Computed values

| formula | symmetry | system | theory | result |
|---|---|---|---|---|
| In2GaAsBi2 | P3m1 | at 2 GPa | PET-OMAD-S (machine-learned potential) | volume 31.0 A^3/atom |
| Ga3PAs2 | Cc | - | GLLB-SC | directionally averaged hole effective mass (harmonic mean) 0.159 mₑ |